Relaxed structures from a DFT study of SiMe3(NMe2) adsorbed on α-cristobalite SiO2(101) with 4.9 Si-H per nm²

They can include metastable forms and reference structures, such as a clean host or a free molecule. Learned potentials proposed many of the starting structures, and made any amorphous part.

A slab (C5H31NO56Si33), relaxed in r2SCAN+rVV10 with the first 40 atoms held:
126
Lattice="12.8567 0 0 -2.0524 12.6918 0 0 0 29" pbc="T T F"
H 7.08 2.814 5
H 3.353 5.987 5
H -0.375 9.16 5
H 8.755 12.333 5
H 1.73 0.184 5.474
H 10.859 3.357 5.474
H 7.132 6.53 5.474
H 3.405 9.703 5.474
O 5.86 1.102 6.332
O 2.133 4.275 6.332
O 11.262 7.448 6.332
O 7.535 10.621 6.332
Si 6.589 2.542 6.355
Si 2.862 5.715 6.355
Si -0.866 8.888 6.355
Si 8.264 12.061 6.355
Si 2.254 0.294 6.843
O 9.267 0.518 6.773
Si 11.383 3.467 6.843
O 5.539 3.691 6.773
Si 7.656 6.64 6.843
O 1.812 6.864 6.773
Si 3.929 9.813 6.843
O 10.941 10.037 6.773
O 0 2.816 6.898
O 9.129 5.989 6.898
O 5.402 9.162 6.898
O 1.675 12.335 6.898
Si 5.232 0.017 7.345
O 2.383 1.84 7.29
Si 1.505 3.19 7.345
O 11.512 5.013 7.29
Si 10.634 6.363 7.345
O 7.785 8.186 7.29
Si 6.907 9.536 7.345
O 4.058 11.358 7.29
O 7.806 2.577 7.414
O 4.078 5.75 7.414
O 0.351 8.923 7.414
O 9.48 12.096 7.414
Si 9.104 1.719 7.844
Si 5.377 4.893 7.844
Si 1.649 8.065 7.844
Si 10.778 11.238 7.845
O 10.408 2.674 7.865
O 6.68 5.846 7.865
O 2.953 9.019 7.865
O -0.774 12.192 7.865
O 5.264 0.635 8.84
O 1.534 3.814 8.837
O 10.661 6.991 8.835
O 6.952 10.158 8.834
O 8.902 1.125 9.328
O 5.171 4.302 9.33
O 1.442 7.474 9.33
O 10.572 10.645 9.33
Si 4.687 0.374 10.324
O 0.187 2.121 10.313
Si 0.951 3.546 10.316
O 9.321 5.298 10.31
Si 10.082 6.726 10.317
O 5.589 8.479 10.313
Si 6.356 9.903 10.309
O 1.863 11.644 10.325
O 3.658 1.554 10.719
O -0.082 4.72 10.717
O 9.048 7.897 10.724
O 5.327 11.089 10.673
Si 9.485 1.285 10.826
Si 5.76 4.473 10.824
Si 2.034 7.636 10.824
Si -1.695 10.808 10.825
O 10.951 0.619 10.938
O 7.223 3.797 10.93
O 3.499 6.966 10.921
O -0.231 10.135 10.927
O 9.63 2.843 11.241
O 5.914 6.029 11.236
O 2.182 9.191 11.244
O -1.542 12.364 11.24
Si 12.468 1.014 11.348
Si 8.739 4.192 11.341
Si 5.011 7.369 11.342
O 5.873 0.391 11.424
O 2.142 3.564 11.41
O 11.276 6.742 11.406
O 7.542 9.92 11.409
Si 1.281 10.532 11.35
O 8.485 0.526 11.835
Si 3.473 2.734 11.819
O 4.753 3.724 11.838
Si -0.257 5.901 11.819
O 1.034 6.877 11.837
Si 8.867 9.081 11.824
O 10.157 10.058 11.839
Si 5.148 12.232 11.819
H 12.536 1.534 12.722
H 8.807 4.717 12.714
H 5.065 7.885 12.718
H 1.335 11.047 12.728
H 4.975 11.597 13.122
H 3.309 2.18 13.168
H -0.431 5.346 13.165
H 8.694 8.528 13.171
H 6.173 2.167 13.57
H 10.065 2.211 13.788
H 7.698 11.818 13.76
H 7.735 2.878 13.977
C 6.897 2.311 14.381
H 5.482 0.088 14.662
C 7.536 11.787 14.84
N 7.346 1.035 14.895
C 10.073 2.114 14.876
H 6.842 10.969 15.047
H 6.407 2.932 15.149
H 11.101 1.901 15.179
H 9.799 3.082 15.302
H 8.487 11.536 15.318
C 6.254 0.247 15.426
Si 8.956 0.741 15.472
H 4.552 11.954 15.744
H 5.768 0.727 16.29
C 8.991 0.689 17.347
H 10.002 0.507 17.719
H 6.301 12.585 17.74
H 8.643 1.631 17.776

A slab (C5H31NO56Si33), relaxed in r2SCAN+rVV10 with the first 40 atoms held:
126
Lattice="12.8567 0 0 -2.0524 12.6918 0 0 0 29" pbc="T T F"
H 7.08 2.814 5
H 3.353 5.987 5
H -0.375 9.16 5
H 8.755 12.333 5
H 1.73 0.184 5.474
H 10.859 3.357 5.474
H 7.132 6.53 5.474
H 3.405 9.703 5.474
O 5.86 1.102 6.332
O 2.133 4.275 6.332
O 11.262 7.448 6.332
O 7.535 10.621 6.332
Si 6.589 2.542 6.355
Si 2.862 5.715 6.355
Si -0.866 8.888 6.355
Si 8.264 12.061 6.355
Si 2.254 0.294 6.843
O 9.267 0.518 6.773
Si 11.383 3.467 6.843
O 5.539 3.691 6.773
Si 7.656 6.64 6.843
O 1.812 6.864 6.773
Si 3.929 9.813 6.843
O 10.941 10.037 6.773
O 0 2.816 6.898
O 9.129 5.989 6.898
O 5.402 9.162 6.898
O 1.675 12.335 6.898
Si 5.232 0.017 7.345
O 2.383 1.84 7.29
Si 1.505 3.19 7.345
O 11.512 5.013 7.29
Si 10.634 6.363 7.345
O 7.785 8.186 7.29
Si 6.907 9.536 7.345
O 4.058 11.358 7.29
O 7.806 2.577 7.414
O 4.078 5.75 7.414
O 0.351 8.923 7.414
O 9.48 12.096 7.414
Si 9.104 1.719 7.845
Si 5.376 4.892 7.845
Si 1.649 8.065 7.844
Si 10.778 11.238 7.844
O 10.408 2.673 7.866
O 6.681 5.845 7.865
O 2.953 9.019 7.865
O -0.774 12.192 7.865
O 5.265 0.638 8.838
O 1.534 3.813 8.837
O 10.665 6.986 8.837
O 6.948 10.172 8.831
O 8.897 1.126 9.329
O 5.171 4.298 9.33
O 1.445 7.469 9.329
O 10.575 10.643 9.329
Si 4.69 0.368 10.32
O 0.21 2.113 10.325
Si 0.967 3.541 10.322
O 9.351 5.276 10.323
Si 10.097 6.71 10.32
O 5.609 8.448 10.257
Si 6.362 9.878 10.304
O 1.869 11.638 10.319
O 3.662 1.544 10.724
O -0.069 4.71 10.732
O 9.052 7.87 10.727
O 5.32 11.038 10.721
Si 9.495 1.274 10.823
Si 5.772 4.461 10.821
Si 2.046 7.631 10.82
Si -1.689 10.798 10.823
O 10.963 0.609 10.907
O 7.238 3.79 10.911
O 3.511 6.96 10.914
O -0.225 10.126 10.92
O 5.918 6.016 11.237
O 2.194 9.188 11.233
O -1.538 12.352 11.248
Si 12.472 1.004 11.345
O 9.639 2.826 11.257
Si 8.749 4.175 11.348
Si 5.028 7.368 11.321
Si 1.288 10.526 11.345
O 5.887 0.38 11.407
O 2.168 3.568 11.404
O 11.296 6.743 11.405
O 7.546 9.888 11.406
O 8.502 0.502 11.833
Si 3.488 2.725 11.825
O 4.783 3.697 11.841
Si -0.241 5.9 11.823
O 1.05 6.874 11.838
Si 8.877 9.059 11.821
O 10.163 10.04 11.832
Si 5.154 12.224 11.819
H 12.514 1.519 12.722
H 8.794 4.696 12.723
H 5.094 7.926 12.676
H 1.341 11.037 12.722
H 3.313 2.166 13.168
H -0.421 5.358 13.174
H 8.71 8.513 13.172
H 4.981 11.675 13.168
H 3.157 5.466 13.345
H 2.779 8.648 13.857
H 6.79 6.448 13.995
H 5.628 5.191 14.42
C 2.957 5.331 14.411
H 1.882 5.168 14.524
H 3.46 4.42 14.741
H 6.395 8.747 14.658
C 6.117 6.094 14.788
H 1.431 8.1 14.854
C 2.5 8.33 14.864
N 5.151 7.115 15.119
Si 3.472 6.824 15.407
C 5.779 8.365 15.486
H 2.638 9.181 15.535
H 6.749 5.816 15.646
H 5.031 9.124 15.718
H 6.439 8.261 16.36
C 3.086 6.508 17.215
H 2.015 6.365 17.378
H 3.599 5.615 17.581
H 3.404 7.348 17.839

A slab (C5H31NO56Si33), relaxed in r2SCAN+rVV10 with the first 40 atoms held:
126
Lattice="12.8567 0 0 -2.0524 12.6918 0 0 0 29" pbc="T T F"
H 7.08 2.814 5
H 3.353 5.987 5
H -0.375 9.16 5
H 8.755 12.333 5
H 1.73 0.184 5.474
H 10.859 3.357 5.474
H 7.132 6.53 5.474
H 3.405 9.703 5.474
O 5.86 1.102 6.332
O 2.133 4.275 6.332
O 11.262 7.448 6.332
O 7.535 10.621 6.332
Si 6.589 2.542 6.355
Si 2.862 5.715 6.355
Si -0.866 8.888 6.355
Si 8.264 12.061 6.355
Si 2.254 0.294 6.843
O 9.267 0.518 6.773
Si 11.383 3.467 6.843
O 5.539 3.691 6.773
Si 7.656 6.64 6.843
O 1.812 6.864 6.773
Si 3.929 9.813 6.843
O 10.941 10.037 6.773
O 0 2.816 6.898
O 9.129 5.989 6.898
O 5.402 9.162 6.898
O 1.675 12.335 6.898
Si 5.232 0.017 7.345
O 2.383 1.84 7.29
Si 1.505 3.19 7.345
O 11.512 5.013 7.29
Si 10.634 6.363 7.345
O 7.785 8.186 7.29
Si 6.907 9.536 7.345
O 4.058 11.358 7.29
O 7.806 2.577 7.414
O 4.078 5.75 7.414
O 0.351 8.923 7.414
O 9.48 12.096 7.414
Si 9.104 1.719 7.845
Si 5.377 4.893 7.845
Si 1.65 8.065 7.845
Si 10.778 11.239 7.843
O 10.408 2.673 7.865
O 6.681 5.845 7.864
O 2.953 9.02 7.864
O -0.774 12.192 7.865
O 5.269 0.637 8.837
O 1.534 3.813 8.838
O 10.66 6.981 8.84
O 6.94 10.166 8.834
O 8.895 1.125 9.329
O 5.173 4.307 9.332
O 1.454 7.472 9.332
O 10.573 10.644 9.326
Si 4.683 0.364 10.313
O 0.182 2.118 10.307
Si 0.95 3.54 10.316
O 9.324 5.283 10.325
Si 10.082 6.712 10.321
O 5.598 8.444 10.271
Si 6.352 9.874 10.308
O 1.865 11.632 10.307
O 3.647 1.538 10.703
O -0.078 4.716 10.721
O 9.048 7.883 10.724
O 5.311 11.04 10.719
Si 9.484 1.277 10.825
Si 5.759 4.465 10.83
Si 2.041 7.634 10.83
Si -1.694 10.806 10.821
O 10.95 0.607 10.92
O 7.221 3.788 10.936
O 3.503 6.964 10.949
O -0.232 10.131 10.922
O -1.542 12.362 11.237
Si 12.462 1.009 11.339
O 9.63 2.83 11.253
O 5.913 6.016 11.259
Si 5.023 7.368 11.347
O 2.183 9.189 11.251
Si 1.281 10.531 11.343
O 5.871 0.378 11.41
O 2.14 3.547 11.411
Si 8.737 4.177 11.355
O 11.276 6.735 11.411
O 7.537 9.892 11.408
O 8.485 0.509 11.832
Si 3.47 2.712 11.81
O 4.753 3.696 11.829
Si -0.255 5.897 11.821
O 1.031 6.879 11.836
Si 8.872 9.069 11.822
O 10.155 10.055 11.83
Si 5.143 12.225 11.818
H 12.518 1.531 12.713
H 8.796 4.695 12.731
H 5.114 7.955 12.685
H 1.335 11.058 12.716
H 3.309 2.135 13.149
H -0.422 5.345 13.169
H 8.717 8.527 13.173
H 4.972 11.675 13.166
H 2.42 5.405 13.615
H 7.1 6.559 13.798
H 2.926 7.788 14.03
H 5.913 3.696 14.117
H 3.404 4.174 14.415
C 2.994 5.177 14.52
N 4.059 6.144 14.698
C 6.921 6.78 14.852
C 3.527 7.48 14.895
H 6.714 7.849 14.937
H 4.333 8.207 15.01
C 5.92 3.921 15.185
H 2.286 5.166 15.365
H 7.848 6.585 15.398
Si 5.534 5.718 15.516
H 6.917 3.691 15.569
H 5.219 3.243 15.677
H 2.88 7.548 15.783
C 5.401 5.995 17.367
H 5.194 7.042 17.601
H 4.596 5.395 17.801
H 6.328 5.723 17.878
